Task: estimate the r2SCAN ΔSCF result for a defect pair of Zn-site Ag and a native Zn interstitial (Ag_Zn–Zn_i) in zinc oxide (charge +1, atom: Ag with 5 O at 2.12 to 2.59 Å and 5 Zn at 2.40 to 2.66 Å, part of the defect) (remark: such values missed their lab check, which had only other elements).
Answer: core-level Ag 3d binding-energy shift (relative to Ag on Zn's site at charge -1) 2.36 eV, initial-state part of the Ag 3d shift (relative to Ag on Zn's site at charge -1) 2.55 eV and final-state (screening) part of the Ag 3d shift (relative to Ag on Zn's site at charge -1) -0.19 eV

Task: estimate the r2SCAN ΔSCF result for Ag at an interstitial site (Ag_i) in β-silicon nitride (P63/m) (charge -1, atom: Ag with 5 Si at 2.51 to 3.08 Å and 9 N at 2.52 to 2.97 Å, part of the defect) (remark: such values missed their lab check, which had only other elements).
Answer: core-level Ag 3d binding-energy shift (relative to Ag on Si's site at charge -3) 2.52 eV, initial-state part of the Ag 3d shift (relative to Ag on Si's site at charge -3) 2.65 eV and final-state (screening) part of the Ag 3d shift (relative to Ag on Si's site at charge -3) -0.13 eV

Q: What does HSE06 ΔSCF on r2SCAN geometries give for Ag on Hf's site in monoclinic HfO2 (P21/c) (charge -1, atom: Ag with 4 O at 1.96 to 2.04 Å, part of the defect) (remark: such values missed their lab check, which had only other elements; less sure, as charge may have moved towards the hole)?
A: The core-level Ag 3d binding-energy shift (relative to Ag on Hf's site at charge -3) is 4.73 eV.